tetragonal ClLuTe in No. 129 by WC → mean electron mass 0.35 m_e
tetragonal As₂CaSi in No. 122 by LDA → mean electron mass 0.45 m_e
RbGaBr2Cl in P-1 by r²SCAN → mean electron mass 0.84 m_e
orthorhombic MgP₂Sr₂ in No. 36 by LDA → mean electron mass 0.37 m_e
ScBiOS2 in Ima2 by PBEsol (remark: doubtful) → mean electron mass 0.24 m_e
MgZn4Se3Te2 in R3m by PBEsol → mean electron mass 0.10 m_e
BeZnCd4S6 in Cm by r²SCAN → mean electron mass 0.20 m_e
HfSnS4 in C2/c by LDA → mean electron mass 0.60 m_e
cubic AsNSi in No. 198 by TASK → mean electron mass 0.29 m_e
trigonal AlGaInP₃ in No. 156 by MS2 (remark: doubtful) → mean electron mass 0.16 m_e
rhombohedral MgPb₅Te₇Zn in No. 160 by r²SCAN → mean electron mass 0.61 m_e
Li2ThSnSe4 in P2/m by r²SCAN → mean electron mass 0.79 m_e